Crystal, Space group, Theory, Bulk elastic modulus [GPa]
cobalt scandium hafnium oxide (CoSc2HfO6), Ibca, r²SCAN+U+rVV10, 186